First-principles data

Formula; Symmetry; System; Theory; Calculated minimum direct band gap [eV]
NaZnAs; P4/nmm; +1.5% biaxial strain in the (001) plane; HSE06@PBE; 1.171
Si3As4; P31c, no. 159; -; WC; 0.248